Crystal	System	Functional	Vertical displacement of GeCl at 163.43 fs [angstrom]	Vertical displacement of GeCl at 211.13 fs [angstrom]
Si0.5Ge0.5(100)-(2 × 1) with singly H-capped dimer atoms and 6.5 × 10¹⁴ cm⁻² of H replaced by Cl	recoil ejection of GeCl from the surface, COM kick to GeCl along the outward normal, E_recoil = 7.902 eV, 3 Ge-Si bonds to slab, group's Ge at depth 2.09 Å from topmost atom, A_cell = 1.22 nm², T = 0 K, one run	r²SCAN molecular dynamics	3.50	4.01